Computed values

A two-dimensional crystal of trigonal Nb₂CSe₂ (P3̄m1) (1 layer) was studied in rVV10, where its cleavage energy equals 0.50 J/m². A neutral Ge-on-Si antisite (GeSi) (site 3 of 8) in monoclinic GeSi₈C (Cm) (60-atom cell) was studied in r2SCAN meta-GGA, where its mean outward shift of the defect site's first shell of neighbours equals 0.032 Å and its largest shift of a host atom equals 0.039 Å. Within DFT (PBEsol), the (100) surface of tetragonal GaAl₂N₃ (I4̄m2) (7.8 Å film) is found to have an electron affinity of 3.57 eV. Within r2SCAN meta-GGA, a Nb-for-Sn substitution (NbSn) in cubic SnTe (1 in 16) is found to have a lattice constant a of 6.337 Å, a mean distance from the doped site to its 6 nearest neighbours of 3.000 Å and a change in volume per atom of -1.558 %. Within PET-MAD-S 1.6 (machine-learned potential), I substituting for Te in AgAl3As2Te2 (P-4m2) (1 in 8) is found to have a substitution energy of 0.40 eV. Within DFT-LDA, a Se-for-O substitution (SeO) in orthorhombic RaPdO₂ (Cmcm) (1 in 16) (remark: doubtful: it includes the strain energy of another functional's geometry) is found to have a substitution energy of 2.34 eV. Within HSE06 hybrid DFT, tetragonal Ru₂Al₃ (I4/mmm) is found to have a density of states within about 0.4 eV of the Fermi level of 0.191 states/eV per atom. Within PET-OMat-S (machine-learned potential), the (110) surface of tetragonal V₄MoMn₅ (P4/mmm) (8.1 Å film) is found to have a surface energy of 2.83 J/m².